Calculated properties

cassiterite (tin dioxide), substitutional Ir on the Sn site (Ir_Sn), global-minimum configuration found for each charge state; DFT-r2SCAN (remark: the supercell may bias an open shell's anisotropy; not checked against measurements); dE_f/dε for biaxial strain in the (001) plane, tension positive, q = 0 81 meV/%; formation energy change per unit tensile strain under [100] uniaxial stress, defect charge 0 16 meV/%
gas-phase dissociative electron attachment e⁻ + W(CO)5(PMe3) → W(CO)4(PMe3)⁻ + CO; B2GP-PLYP-D3(BJ)//ωB97X-D3(BJ) (remark: not checked against measurements); 0 K thermochemical limit for the reaction 0.54 eV
aqueous half-reaction [PtCl(OH)3(H2O)2] + 2 e⁻ ⇌ [PtCl(OH)3]²⁻ + 2 H2O; LC-ωPBE-D3(BJ)/SMD//B3LYP-D4 with no outer waters and a literature proton hydration energy (remark: the same calculation in ωB97M-V/SMD missed its lab check; the method's mean absolute error on like measurements is 0.44 V); E⁰ vs. standard hydrogen electrode 0.49 V
SiCl4 adsorbed on Si-terminated IrSi(011) (axes b < a < c) precovered with 7.6 Cl per nm², A = 1.57 nm²; RPBE//rev-vdW-DF2 (remark: the same calculation in rev-vdW-DF2 missed its lab check on clean surfaces); adsorption energy (negative values indicate binding) 0.18 eV; adsorption energy relative to that on the clean surface (positive = destabilized) -0.10 eV
the gas-phase ion-pair formation e⁻ + Cu(nacnac)(NH3) → Cu(NH3)⁻ (as loosely held pieces) + nacnac⁺ (rearranged) + e⁻, nacnac: N,N'-dimethyl-2,4-pentanediiminato; PBE0-D3(BJ)//ωB97X-D3(BJ) (remark: not checked against measurements); 0 K thermochemical limit for the reaction 7.12 eV
heavily tellurium-doped BP (F-43m, 2.7×10²¹ dopant atoms/cm³ on 6.25% of the phosphorus sites), regularly spaced neutral dopants, constrained to the pristine r2SCAN cell, no SO coupling; LAK on r2SCAN geometries (remark: the same calculation in HSE06 missed its lab check); Fermi energy E_F above the valence-band maximum (VBM) 2.123 eV; electron optical effective mass 0.452 m0; ω_p (unscreened) 2.86 eV
TiN(001)/m-HfO2(010)/TiN(001) stack with 7.5 extra O atoms per nm², Ti atom (bonded to 6 N at 1.96 to 2.34 Å; bonded to the added N; 0.3 Å into the electrode from the electrode's outer plane) at N on O's site (1.5 Å into the monoclinic HfO2(010) from the electrode's outer plane) in a stack; LAK ΔSCF on r2SCAN geometries (remark: atoms' shifts narrowly missed their lab check; one small model of the interface; includes a wider rearrangement of the stack); Fermi-level-referenced Ti 2p3/2 binding energy (calibrated with one measured line) 455.10 eV; Ti 2p core-level shift relative to the mean binding energy inside the defect-free electrode 0.08 eV
interstitial O near the interface of monoclinic ZrO2(001) on amorphous SiO2, 3.6 Å into the monoclinic ZrO2 from interface 1, bonded to 1 O + 3 Zr at charge +2, bonded to 3 Zr at charge -2; DFT-HSE06 (remark: one site in one model; the defect moves or rebonds away from this site; its depth differs with its charge); total spin moment in charge state -2 0.00 μB; O–Zr bond length, the shortest bond of the O atom, in charge state -2 2.065 Å; intrinsic atomic orbital (IAO) partial charge of O in charge state -2 -0.80 e
single Re adatom on clean tetragonal W2N(001) (β-Mo2N structure); rev-vdW-DF2 (remark: functionals disagree on its spin; the surface is metastable, as it has a lower form); shortest interatomic distance to W at the top of the lowest hopping barrier 2.35 Å; Δz from the clean surface's topmost atom, at the saddle point of the hop with the lowest activation energy 1.61 Å; net Bader charge at the saddle point of the lowest-energy hopping path -0.26 e; adatom spin moment magnitude (Hirshfeld) at the lowest-barrier hopping saddle point 0.86 μB
quartz (silica) in No. 154, S–Sn complex (S_O–Sn_Si), charge -1, spin 1/2, about C1 symmetry, nucleus: Sn with 3 O at 1.98 to 2.01 Å and 1 S at 2.49 Å, part of the defect and with the most spin; DD-PBE0 on HSE06 geometries (remark: the isotropic part lacks core polarization); isotropic component of the tin-119 hyperfine tensor -13052 MHz; anisotropic part (A∥ − a)/2 of the ¹¹⁹Sn hyperfine interaction -204 MHz
the reaction HI* → H* + I* on Ru(0001) precovered with 1.3 dmbd per nm², 1.59 nm² cell, dmbd: 2,3-dimethylbutadiene; RPBE//rev-vdW-DF2 (remark: any barrier to entering the layer is left out); apparent activation barrier, referenced to the gas-phase reactant 0.25 eV
beta-gallium oxide, Li–N complex (Li_Ga–N_O), net charge +3, O and Ga sites with O–Ga bond lengths of 1.84–1.94 Å (×3) and 1.84–1.87 Å (×4) respectively; DFT-r2SCAN (remark: such values missed their lab check, which had only other elements); Ga 2p binding energy shift relative to defect-free bulk in the initial-state approximation (single atom 2.7 Å from the defect centre) 1.75 eV; Ga 2p binding energy shift relative to defect-free bulk in the initial-state approximation (single atom 3.0 Å from the defect centre) 1.27 eV; Ga 2p binding energy shift relative to defect-free bulk in the initial-state approximation (single atom 3.2 Å from the defect centre) 1.31 eV; Ga 2p binding energy shift relative to defect-free bulk in the initial-state approximation (single atom 3.3 Å from the defect centre) 0.52 eV; Ga 2p binding energy shift relative to defect-free bulk in the initial-state approximation (single atom 3.4 Å from the defect centre) 1.33 eV; Ga 2p binding energy shift relative to defect-free bulk in the initial-state approximation (single atom 3.7 Å from the defect centre) 1.43 eV
4H-silicon carbide, substitutional Zr on the C site (Zr_C), 4H, C k site, +2 charge state, off-center Zr; PBEsol (partly with r2SCAN force constants) + T-matrix (remark: not checked against measurements; the defect's scattering is probably a little low; a charged defect's resonance can depend on the cell's size; from a small supercell, whose images affect the defect strongly); lowest resonance frequency of phonon scattering from scattering phase shifts, sharp and broad resonances alike 2.9 THz
cubic yttrium oxide, Hf–O complex (Hf_Y–O_i), charge -1, on the Y site with 6 O at 2.25 to 2.33 Å, atom: O with 1 Hf at 2.06 Å, 3 Y at 2.26 to 2.29 Å and 4 O at 2.50 to 2.66 Å, part of the defect; PBEsol ΔSCF on r2SCAN geometries (remark: such values missed their lab check); O 1s BE shift vs. pristine crystal -0.66 eV
a Si dangling bond (backed by one Ge, one O and one Si) near the interface of HfO2/SiO2 on Si0.5Ge0.5(001) strained to Si, 0.4 Å into the Si0.5Ge0.5 from interface 4, the lower (001) face of Si0.5Ge0.5 against SiO2, total charge 0, reaction: among the atoms of Si• + HF, a step that breaks Hf-F and forms Si-F; DFT-HSE06 (remark: one path at one site in one model; a more direct path may be much lower; the products have a lower arrangement; not checked against measurements); reverse reaction barrier 0.78 eV
near-interface V_N–F defect in the Al2SiO5/GaN(0001) stack, 1.5 Å deep in GaN, interface 1, Ga-face (0001) GaN/Al2SiO5; DFT-HSE06 (remark: one site in one model; its depth differs with its charge; not checked against measurements); energy to release F into an interstitial site 5.1 Å into GaN, Fermi level at the GaN conduction-band minimum 2.61 eV
GaN (wurtzite), Be content 8.33% and Ti content 8.33% of cation sites, no applied stress, one quasirandom Ga40Be4Ti4N48 supercell, single-domain homogeneous reversal by way of the h-BN-type structure; DFT-r2SCAN (remark: the same calculation in r2SCAN+rVV10 missed its lab check; real films switch at far lower fields); ideal coercive field from the steepest point of the switching energy profile, forward 30.1 MV/cm; theoretical intrinsic coercivity from the steepest slope of the polarization-reversal path, backward 29.3 MV/cm
monoclinic zirconia in No. 14, substitutional Ba on the Zr site (Ba_Zr), charge -1, spin 1/2, about C1 symmetry, nucleus: Zr with 7 O at 2.02 to 2.35 Å, 2.14 Å from the atom with the most spin; DFT-HSE06 (remark: this charge is never the stable one; the isotropic part is numerically unsure by about 3 MHz; the isotropic part lacks core polarization); isotropic ⁹¹Zr HFCC 0.40 MHz
α-alumina, F–Ge complex (F_O–Ge_Al), global-minimum configuration found for each charge state; DFT-HSE06 (remark: not checked against measurements); hydrostatic strain-induced shift in formation energy for charge state q = 0 at ΔV/V = -1.5% 282 meV; hydrostatic strain-induced shift in formation energy for charge state q = 0 at ΔV/V = +1.5% -280 meV; ΔE_form (-2% biaxial strain, (001) plane, q = 0) 694 meV; ΔE_form (+2% biaxial strain, (001) plane, q = 0) -708 meV; formation enthalpy change of the defect in charge state 0 with uniaxial loading along [100] to -1% strain, preferred orientation 107 meV; formation enthalpy change of the defect in charge state 0 with uniaxial loading along [100] to +1% strain, preferred orientation -143 meV
La-for-Si substitution in the near-interface region of SiO2 on polar-oriented 4H-SiC, in 4H-SiC at a depth of 0.9 Å from its C-face (000-1) interface with SiO2 (no. 2), 4 C in the site's first shell; DFT-HSE06 (remark: one site in one model; this method missed its lab check); C-13 Fermi-contact coupling constant of the atom with the highest spin density, charge state -2 56.5 MHz
reaction of SiF3-SiF3 with H2O in water breaking the Si-Si bond (Si cluster model), associative mechanism, in pure water, 3 extra water molecules treated explicitly; PBE0-D3(BJ)/SMD//B3LYP-D4 (remark: this method missed its lab check); INT3 free energy at 25 °C referenced to infinitely separated reactants (after bond scission, with a new group on the reaction center) 23.0 kJ mol⁻¹; Gibbs free energy change from the separated reactants to the product complex at 25 °C -104.3 kJ mol⁻¹
the gas-phase abstraction Ru(EtCp)2 + F → Ru(cyclo[C(CHCH3)CHCHCHCH])(EtCp) + HF; PBE0-D3(BJ)//ωB97X-D3(BJ) (remark: the same calculation in ωB97M-V missed its lab check on transition metals' reaction enthalpies); ΔH of reaction at 298 K -188.4 kJ mol⁻¹
oxygen interstitial near the interface between orthorhombic Hf0.5Zr0.5O2(100) and amorphous Al2O3, host a-Al2O3, depth from interface 1: 4.1 Å, bonded neighbors: 3 Al at q = 0, 3 Al at q = -2; DFT-HSE06 (remark: one site in one model; the defect moves or rebonds away from this site; its depth differs with its charge; this method missed its lab check); effective Hubbard correlation energy U of the defect at charge -1 -1.12 eV
amorphous InZnO_x (In/Zn = 5/1), In atom (bonded to 6 O; 2.57 Å from the defect) at interstitial H (charge +1; as a hydroxyl; nearest metals Zn at 2.5 Å, In at 2.6 Å, In at 2.6 Å, In at 3.0 Å and Zn at 3.2 Å); LAK on r2SCAN geometries (remark: such values missed their lab check, which had only other elements; a learned potential made the glass); ¹¹⁵In nuclear quadrupole coupling constant (C_Q) 228 MHz